Calculated properties

We ran DD-r2SCAN on the hydrogen interstitial next to a substitutional arsenic impurity at the silicon site in quartz (SiO2) (space group P3221) (spin state with total moment 0 μB for defect charge +2 and 1 μB for defect charge +1) (remark: it has rearranged away from the named sites; one charge is never the lowest (negative U); the pair isn't bound at some charges; such values missed their lab check) and found that its reorganization energy in charge state +2, from the optimized geometry of charge state +1 is 3.90 eV and its reorganization energy in charge state +1, from the optimized geometry of charge state +2 is 3.60 eV.